| Formula | Space group | Case | experimental value | Theory | Remark | Result |
|---|---|---|---|---|---|---|
| ordered W₀.₅Mo₀.₅Al₅ | #149 | - | - | GGA-PBEsol | - | DOS within ~0.4 eV of EF 0.183 states/eV per atom; arithmetic mean of the Voigt and Reuss shear moduli 103.4 GPa; modulus of elasticity (Hill average) 245.3 GPa; C11 253.3 GPa; C12 64.33 GPa; C13 61.02 GPa |
| FePdNi₂B₂ | #42 | - | - | MS1 | not the ground state | DOS within ~0.4 eV of EF 0.639 states/eV per atom; spin polarization ratio near the Fermi energy -24.66 %; maximum atom-resolved spin moment 2.516 Bohr magnetons |
| MgZnLa4N4 | Cmmm | - | - | rev-vdW-DF2 | - | DOS within ~0.4 eV of EF 0.340 states/eV per atom |
| In₃N₂P | #156 | +1% uniaxial strain parallel to [11-20] | - | DFT-LDA | - | DOS within ~0.4 eV of EF 0.073 states/eV per atom |
| Ca6MgCd3In2 | I4mm | on the lattice of Ca6MgCd3Al2 | - | HSE03 | - | DOS within ~0.4 eV of EF 0.506 states/eV per atom |
| CaYPt2Cd | C2 | - | - | optB86b-vdW | - | DOS within ~0.4 eV of EF 0.479 states/eV per atom |
| K2Ti2F4Br3Cl | I4mm | - | - | GGA-PBEsol | - | DOS within ~0.4 eV of EF 0.405 states/eV per atom; spin polarization ratio near the Fermi energy 96.23 %; arithmetic mean of the Voigt and Reuss shear moduli 24.55 GPa; modulus of elasticity (Hill average) 62.98 GPa; highest Γ-point phonon frequency of the simulation cell 473.8 cm-1; maximum atom-resolved spin moment 0.761 Bohr magnetons |
| Sc₂AsTe | #12 | - | - | HSE03 | - | DOS within ~0.4 eV of EF 0.388 states/eV per atom |
| Pt₂AgAu₅ | #139 | - | - | r2SCAN meta-GGA | - | DOS within ~0.4 eV of EF 0.390 states/eV per atom; highest Γ-point phonon frequency of the simulation cell 169.5 cm-1; energy relative to the composition-weighted average of PtAg₃ and PtAu₃ in their Pm-3m forms -22.19 meV/atom |
| MnSn₂ | #140 | - | ordered moment 2.33 μB (for Mn) | r2SCAN meta-GGA | - | DOS within ~0.4 eV of EF 0.613 states/eV per atom; spin polarization ratio near the Fermi energy -32.07 %; maximum atom-resolved spin moment 3.810 Bohr magnetons |
| Ca2CuAuGa | Cm | - | - | HSE06 hybrid DFT | - | DOS within ~0.4 eV of EF 0.376 states/eV per atom; highest Γ-point phonon frequency of the simulation cell 202.0 cm-1 |
| Ni₄NbWAl₆ | #12 | lattice parameters set to Ti₄NbWAl₆ values | - | optB86b-vdW | doubtful: the average over energy may be far from the value at the Fermi level itself, and can even change the other way | DOS within ~0.4 eV of EF 0.681 states/eV per atom |
| Ba₁₀CaLa | #139 | under biaxial strain of +2% in the (100) plane, other dimensions fixed | - | r2SCAN meta-GGA | - | DOS within ~0.4 eV of EF 1.508 states/eV per atom; ΔE vs. the undeformed cell 3.573 meV/atom; average in-plane normal stress (+ tensile, − compressive) 0.440 GPa |
| WNb₃Se₄Te₄ | #156 | - | - | SCAN+rVV10 | - | DOS within ~0.4 eV of EF 0.641 states/eV per atom |
| LaGd₂Pb₉ | #164 | - | - | PBEsol+U | - | DOS within ~0.4 eV of EF 0.610 states/eV per atom; spin polarization ratio near the Fermi energy 4.27 %; maximum atom-resolved spin moment 6.960 Bohr magnetons |
| Pt₄Pd₆LiCu | #139 | - | - | AM05 | - | DOS within ~0.4 eV of EF 1.317 states/eV per atom |
| Pb₃Si₄Ge₇ | #160 | - | - | DFT-LDA | - | DOS within ~0.4 eV of EF 0.130 states/eV per atom |
| MnV₂ | #141 | - | - | OFR2 | doubtful | DOS within ~0.4 eV of EF 1.111 states/eV per atom; spin polarization ratio near the Fermi energy -5.97 %; maximum atom-resolved spin moment 2.838 Bohr magnetons |
| Nb₂VC₃ | #123 | - | - | r2SCAN meta-GGA | - | DOS within ~0.4 eV of EF 0.465 states/eV per atom |
| La₂Ti₄Pd₃Rh | #38 | - | - | optB88-vdW | - | DOS within ~0.4 eV of EF 0.999 states/eV per atom |
| Cu₂AuAsSe₄ | #121 | - | - | TM | - | DOS within ~0.4 eV of EF 0.301 states/eV per atom |
| ordered Mg₀.₅Zn₀.₅Sc | #65 | - | - | r2SCAN meta-GGA | - | DOS within ~0.4 eV of EF 0.849 states/eV per atom |
| In₂Ga₃P₃Te₃ | #25 | - | - | GGA-PBEsol | - | DOS within ~0.4 eV of EF 0.112 states/eV per atom; arithmetic mean of the Voigt and Reuss shear moduli 26.23 GPa; modulus of elasticity (Hill average) 66.86 GPa; νH 0.274; polycrystalline longitudinal sound velocity 4.001 km/s; isotropic aggregate VS 2.231 km/s |
| Ti₅NbAl₂C₄ | #156 | - | - | r²SCAN+SOC | - | DOS within ~0.4 eV of EF 0.317 states/eV per atom |
| Sc4AsSb2Bi | P2/m | - | - | GGA-PBEsol | - | DOS within ~0.4 eV of EF 0.225 states/eV per atom |
| Cu₂CdSnSe₂Te₂ | #42 | - | - | GGA-PBEsol | - | DOS within ~0.4 eV of EF 0.158 states/eV per atom; arithmetic mean of the Voigt and Reuss shear moduli 20.01 GPa; modulus of elasticity (Hill average) 53.65 GPa; νH 0.341; polycrystalline longitudinal sound velocity 3.712 km/s; isotropic aggregate VS 1.825 km/s |
| Co3Ni | Pm-3m | - | - | r2SCAN meta-GGA | - | DOS within ~0.4 eV of EF 0.832 states/eV per atom; spin polarization ratio near the Fermi energy -69.89 %; maximum atom-resolved spin moment 1.962 Bohr magnetons |
| Nb3WO8 | Pm-3m | +1.6% uniaxial strain along [111] | - | vdW-DF-cx | - | DOS within ~0.4 eV of EF 1.067 states/eV per atom; ΔE vs. the undeformed cell 0.960 meV/atom; σ (uniaxial, tension positive) 2.382 GPa |
| Hf6CuAg5 | Cmm2 | - | - | vdW-DF-cx | - | DOS within ~0.4 eV of EF 0.519 states/eV per atom |
| ordered Hf₀.₂₅Zr₀.₇₅Se₁.₅Te₀.₅ | #156 | - | - | HSE06+D3(BJ) | - | DOS within ~0.4 eV of EF 0.143 states/eV per atom |
| anti-rutile Ti₂N | - | - | - | GGA-PBEsol | - | DOS within ~0.4 eV of EF 0.503 states/eV per atom; highest Γ-point phonon frequency of the simulation cell 657.8 cm-1 |
| BaCu2VS4 | I222 | - | - | WC | - | DOS within ~0.4 eV of EF 0.309 states/eV per atom; spin polarization ratio near the Fermi energy 96.21 %; maximum atom-resolved spin moment 1.087 Bohr magnetons |